Calculated properties

clean m-HfO<sub>2</sub>(001), surface Hf atom (bonded to 6 O and H; 1.2 Å below the adsorbate-free surface's top heavy atom) beside intact adsorbed SiH4, coverage 0.95 per nm² by r2SCAN+rVV10 (remark: the surface is metastable, as it has a lower form; at best metastable, as a reacted form is lower; a bond of the surface opens) -> shortest Hf–O bond 1.99 Å, length of the longest hafnium–oxygen bond 2.30 Å, interatomic distance between bonded Hf and H atoms 2.20 Å